{"compound": "Bi₄Ta₂O₁₁", "space_group": "P1̄, No. 2", "method": "M05", "calculated band gap [eV]": 4.93}
{"compound": "LaPdCuZn", "space_group": "R3m, No. 160", "system": "ε_biax = -1% in the (0001) plane", "method": "PET-OMat-S (machine-learned potential)", "energy relative to the unstrained cell [meV/atom]": 1.683, "mean in-plane stress, positive in tension [GPa]": -1.366}
{"compound": "CoNi₃Sn₂", "space_group": "P3̄m1, No. 164", "system": "ε_biax = -3.6% in the (0001) plane", "method": "PET-OMat-S (machine-learned potential)", "volume [Å³/atom]": 13.3}
{"compound": "C6Cl4BrNO", "space_group": "P21", "method": "DSH", "calculated band gap [eV]": 4.37}
{"compound": "litharge (PbO)", "system": "-1% strain applied along the [110] axis", "method": "LDA", "energy relative to the unstrained cell [meV/atom]": 0.847, "uniaxial stress, positive in tension [GPa]": -1.434}
{"compound": "CuGa₃", "space_group": "P4₂/mnm, No. 136", "method": "PET-OMat-S (machine-learned potential)", "volume [Å³/atom]": 18.2}
{"compound": "InWN₃", "space_group": "Pmc2₁, No. 26", "method": "PET-MAD-S 1.6 (machine-learned potential)", "lowest optical phonon at the zone centre (negative if imaginary) [cm⁻¹]": 50.37}
{"compound": "B₃AlAs₄", "space_group": "Amm2, No. 38", "method": "PET-OMat-S (machine-learned potential)", "volume [Å³/atom]": 16.4}